First-principles data

orthorhombic BaGeO₃, temperature: 300 by HSE06 → lattice thermal conductivity along c at 300 K by the Boltzmann equation in HSE06 1.02 W/(m K)
Zn₄CdTe₅ (I4̄), temperature: 300 by HSE06 → lattice thermal conductivity along c at 300 K by the Boltzmann equation in HSE06 8.38 W/(m K)
MgHfN2 (I41/amd), temperature: 300 by HSE06 → lattice thermal conductivity along c at 300 K by the Boltzmann equation in HSE06 13.86 W/(m K)
Zn₂Ge₃O₈ (P4₃32), temperature: 300 by HSE06 → lattice thermal conductivity along c at 300 K by the Boltzmann equation in HSE06 11.87 W/(m K)
InMg₂CuSe₄ (I4̄2m), temperature: 300 by HSE06 → lattice thermal conductivity along c at 300 K by the Boltzmann equation in HSE06 5.72 W/(m K)
Cu₃K₃As₂ (R3̄m), temperature: 300 by HSE06 → lattice thermal conductivity along c at 300 K by the Boltzmann equation in HSE06 0.74 W/(m K)
Er₂Te₄O₁₁ (C2/c), temperature: 300 by HSE06 → lattice thermal conductivity along c at 300 K by the Boltzmann equation in HSE06 1.76 W/(m K)
MgGeAs₂ (I4̄2d), temperature: 300 by HSE06 → lattice thermal conductivity along c at 300 K by the Boltzmann equation in HSE06 17.16 W/(m K)
Sr2CaWO6 (P21/c), temperature: 300 by HSE06 → lattice thermal conductivity along c at 300 K by the Boltzmann equation in HSE06 2.64 W/(m K)
AlZnPSe (Pmm2), temperature: 300, grain: 20 by HSE06 → lattice thermal conductivity along c at 300 K by the Boltzmann equation in HSE06 17.12 W/(m K)
stannite-type GaZn₂CuSe₄, temperature: 300 by HSE06 → lattice thermal conductivity along c at 300 K by the Boltzmann equation in HSE06 9.21 W/(m K)
pyroxene-type GaBiO₃, temperature: 300 by HSE06 → lattice thermal conductivity along c at 300 K by the Boltzmann equation in HSE06 1.66 W/(m K)
Zn₃Mg₂SeS₄ (I4̄m2), temperature: 300 by HSE06 → lattice thermal conductivity along c at 300 K by the Boltzmann equation in HSE06 8.97 W/(m K)
Al5Sb3Te3 (Pmm2), temperature: 300 by HSE06 → lattice thermal conductivity along c at 300 K by the Boltzmann equation in HSE06 6.96 W/(m K)
HfGeTe₄ (Cmc2₁), temperature: 300 by HSE06+D3 → lattice thermal conductivity along c at 300 K by the Boltzmann equation in HSE06 3.05 W/(m K)
ZnMg₂S₃ (Cmc2₁), temperature: 300, grain: 20 by HSE06 → lattice thermal conductivity along c at 300 K by the Boltzmann equation in HSE06 15.79 W/(m K)
CuGeAsS (R3m), temperature: 300 by HSE06 → lattice thermal conductivity along c at 300 K by the Boltzmann equation in HSE06 9.43 W/(m K)
Al₂PbO₄ (Ama2), temperature: 300 by HSE06 → lattice thermal conductivity along c at 300 K by the Boltzmann equation in HSE06 1.90 W/(m K)
chalcopyrite CdGeP₂, temperature: 300 by HSE06 → lattice thermal conductivity along c at 300 K by the Boltzmann equation in HSE06 15.55 W/(m K); vs experimental value: thermal conductivity 11 W/(m K) (298 K)
GaSiO₃ (P3̄1m), temperature: 300 by HSE06 → lattice thermal conductivity along c at 300 K by the Boltzmann equation in HSE06 28.23 W/(m K)
ScSbS₃ (P2₁/m), temperature: 300 by HSE06+D3 → lattice thermal conductivity along c at 300 K by the Boltzmann equation in HSE06 1.86 W/(m K)
VCu₃Te₃Se (R3m), temperature: 300 by HSE06 → lattice thermal conductivity along c at 300 K by the Boltzmann equation in HSE06 4.79 W/(m K)
InHg₂CuS₄ (I4̄2m), temperature: 300 by HSE06 → lattice thermal conductivity along c at 300 K by the Boltzmann equation in HSE06 1.55 W/(m K)
BeCd₃S₄ (I4̄2m), temperature: 300 by HSE06 → lattice thermal conductivity along c at 300 K by the Boltzmann equation in HSE06 6.99 W/(m K)
ZrSi₂O₆ (C2/c), temperature: 300 by HSE06 → lattice thermal conductivity along c at 300 K by the Boltzmann equation in HSE06 2.87 W/(m K)
ScAsO₃ (Pnma), temperature: 300 by HSE06 → lattice thermal conductivity along c at 300 K by the Boltzmann equation in HSE06 5.63 W/(m K)
AgTlO₂ (R3̄m), temperature: 300 by HSE06 → lattice thermal conductivity along c at 300 K by the Boltzmann equation in HSE06 11.60 W/(m K)
NbO₂I (Pnma), temperature: 300 by HSE06+D3 → lattice thermal conductivity along c at 300 K by the Boltzmann equation in HSE06 11.99 W/(m K)
GaSc₃O₆ (R3̄), temperature: 300 by HSE06 → lattice thermal conductivity along c at 300 K by the Boltzmann equation in HSE06 11.68 W/(m K)
Mg2GaAsN4 (Pmn21), temperature: 300 by HSE06 → lattice thermal conductivity along c at 300 K by the Boltzmann equation in HSE06 67.67 W/(m K)
CdBe4Te5 (I-4m2), temperature: 300 by HSE06 → lattice thermal conductivity along c at 300 K by the Boltzmann equation in HSE06 6.00 W/(m K)
FeAs₄ (C2/m), temperature: 300 by HSE06 → lattice thermal conductivity along c at 300 K by the Boltzmann equation in HSE06 23.83 W/(m K)